Simulation summary

| compound | symmetry | functional | remark | result | experimental value |
|---|---|---|---|---|---|
| Rb3Nb3O6(BO3)2 | P31m | r2SCAN meta-GGA | - | m* of holes parallel to the (001) plane 5.5 m_0; m*h,∥c 20 m_0 | - |
| Pd3Fe | Pmmn | r2SCAN meta-GGA | - | Fe-3d N(EF) per eV per Fe atom 0.39; Pd-4d N(EF) per eV per Pd atom 0.28 | - |
| TiFeCo2 | Fm-3m | r2SCAN meta-GGA | - | formation enthalpy -0.31 eV/atom | - |
| In6Pt4Y | I-42m | r2SCAN meta-GGA | - | calculated E_gap with SO coupling 0.00 eV | - |
| Na4Cu3FeO8 | R-3m | r²SCAN+U | - | calculated energy gap 0.78 eV | - |
| CrBa2F6 | P21/c | r²SCAN+U shifted to the HSE06 gap | - | direct absorption onset at α = 1 μm⁻¹ 5.70 eV; calculated absorption edge offset above Eg 1.26 eV; direct absorption onset at α = 10 μm⁻¹ 8.77 eV; α_dir(589 nm) 0.00 per μm; ideal solar conversion efficiency of a 0.5 micron thick PV cell without phonon-assisted absorption 0.0 % | - |
| MoWTe3Se | P-6m2 | r²SCAN+rVV10 shifted to the HSE06 gap | - | calculated absorption edge offset above Eg 0.74 eV; direct absorption onset at α = 10 μm⁻¹ 1.66 eV; α_dir(589 nm) 34 per μm; ideal solar conversion efficiency of a 0.5 micron thick PV cell without phonon-assisted absorption 11.4 % | - |
| In3Ag2La | Immm | r2SCAN meta-GGA | - | volume 24.4 Å3/atom | - |
| TaNi2Ru | P4/mmm | r2SCAN meta-GGA | - | average interband ε₂ between 800 and 2500 nm 35 | - |
| PtCoMo2 | Pmmm | r2SCAN meta-GGA | - | absorption cross section per unit volume of a small sphere in water from 400 to 700 nm 8.5 μm²/μm³; absorption cross section per unit volume of a small sphere in water from 700 to 1350 nm 2.8 μm²/μm³ | - |
| La2Cu5Si3 | Ibam | r2SCAN meta-GGA | - | mean La Bader volume 20.7 Å³; mean Cu Bader volume 15.1 Å³; mean Si Bader volume 18.1 Å³ | - |
| Ru2MgBaO8 | P-3 | r²SCAN shifted to the HSE06 gap | - | ordinary index no at 589 nm (E ⊥ c) 2.20; c-axis refractive index at 589 nm 2.13 | - |
| TaUBaO6 | P-31c | r²SCAN+U | - | Js 0.076 T | - |
| C13H11BrO2 | P21 | r²SCAN+rVV10 | - | first-order pressure coefficient of the electronic gap -56.0 meV/GPa; calculated slope of Eg versus the natural logarithm of volume 0.70 eV; calculated logarithmic volume derivative of the minimum direct bandgap 0.74 eV; bulk modulus 12.5 GPa | - |
| AlZn2LaGe | P4/nmm | r2SCAN meta-GGA | metallic, and in good metals electrons carry most of the heat | B/G 1.57; longitudinal sound velocity vL 4.92 km s⁻¹; shear-wave speed cs 2.89 km s⁻¹; Debye sound velocity vD 3.20 km s⁻¹; T_Debye 354 K; glass limit of κ_lat 0.82 W/m·K | - |
| Nb5Si | Cmmm | r2SCAN meta-GGA | - | color coordinate L* 81; a* (CIELAB colour) 1; b* coordinate in CIELAB colour space 7; C* 7 | - |
| wurtzite-derived Mg2SbN3 | - | r2SCAN meta-GGA | - | 11 component of the elastic stiffness tensor in Voigt notation 220 GPa; 12 component of the elastic stiffness tensor in Voigt notation 90.6 GPa; 13 component of the elastic stiffness tensor in Voigt notation 82.1 GPa; 22 component of the elastic stiffness tensor in Voigt notation 212 GPa; 23 component of the elastic stiffness tensor in Voigt notation 76.8 GPa; 33 component of the elastic stiffness tensor in Voigt notation 196 GPa | - |
| NiCoCa | Imma | r2SCAN meta-GGA | - | interband contribution to ε2 at 3 eV 9.8; interband contribution to ε2 at 5 eV 6.1 | - |
| Ga5Sc4La | P4/mmm | r2SCAN meta-GGA | - | interband contribution to ε2 at 3 eV 15; interband contribution to ε2 at 5 eV 8.2 | - |
| Bi2DyO4I | P4/mmm | r2SCAN meta-GGA | - | B/G 1.75; longitudinal sound velocity vL 3.87 km s⁻¹; shear-wave speed cs 2.20 km s⁻¹; Debye sound velocity vD 2.45 km s⁻¹; T_Debye 276 K; glass limit of κ_lat 0.66 W/m·K | - |
| ZnAgSc | P63/mmc | r2SCAN meta-GGA | - | (ρλ)_max (worst transport axis) 17.0 ×10⁻¹⁶ Ω m² | - |
| monoclinic Bi2Te4O11 | - | r2SCAN meta-GGA | - | shear elastic modulus 25.7 GPa; Young's modulus of elasticity 63.7 GPa; Poisson's coefficient ν 0.24; density ρ 6.90 g/cm^3; bulk modulus 39.9 GPa; A^U 0.74 | Bi2Te4O11 (chekhovichite, P21): density 7.005 g/cm³ (from X-ray cell) |
| ZrCuKCl6 | P-31c | r²SCAN+rVV10 | - | average QTAIM charge of K 0.87 e; average QTAIM charge of Cu 0.73 e; average QTAIM charge of Zr 2.45 e; average QTAIM charge of Cl -0.68 e | - |
| PaCuKS3 | Cmcm | r2SCAN meta-GGA | - | average electron effective mass 5.90 m_0 | - |